DFT results

With MACE-MPA-0 (machine-learned potential), we obtain for MnFe4 (space group No. 12) a K_0 of 131 GPa.

With PET-OMat-S (machine-learned potential), we obtain for Ni5Ge (space group No. 12) (ε_biax = +2% in the (100) plane, all other strains zero) an E(ε) − E(0) of 11.41 meV atom⁻¹ and a mean in-plane stress (negative in compression) of 7.785 GPa.

With B3LYP, we obtain for SnGeSSe (space group P21/m) (+2% biaxial strain in the (001) plane) a calculated smallest valence-to-conduction band gap at the same k-point of 2.272 eV.

Calculations on Ir4HgTl3 (space group No. 123) with MACE-MPA-0 (machine-learned potential) (remark: without LO-TO splitting) yield a top zone-centre optical mode of 151 cm-1.

With LDA, we obtain for GaBPAs (space group R3m) a m_e* of 0.30 mₑ.

Calculations on RaMgSbH (space group No. 156) with r2SCAN yield a crystal density of 5.655 g/cm3, a mean NN distance of 2.363 Å, a lattice parameter along the a axis of 4.815 Å, a unit-cell edge length c of 5.457 Å and a Sb-site bond length averaged over the 3 nearest neighbours of 2.829 Å.

With MACE-MPA-0+D3(BJ) (machine-learned potential), we obtain for PtZr2S3Se3 (space group No. 146) an arithmetic mean of the Voigt and Reuss shear moduli of 11.73 GPa, a Hill-averaged Young's modulus of 31.78 GPa, a second-order elastic constant C11 of 79.30 GPa, a second-order elastic constant C12 of 48.07 GPa, a second-order elastic constant C13 of 20.85 GPa and a second-order elastic constant C33 of 34.89 GPa.

Calculations on CaAu4In2 (space group No. 139) with PET-OMAD-S (machine-learned potential) yield an atomic volume of 20.2 Å³/atom.

Calculations on PbLiSeF (space group P4/nmm) with LDA yield a Debye temperature (elastic) of 250.6 K.

Calculations on HfV2C2 (space group No. 71) with PBEsol yield a ΔH_f of -0.72 eV atom⁻¹.

With AM05, we obtain for YPd2Pb2 (space group I4/mmm) an average DOS within approximately ±0.2 eV of the Fermi level of 0.561 states/eV per atom.

Calculations on MoRh8 (space group I4/mmm) with r2SCAN yield an atomic volume of 13.9 Å³/atom.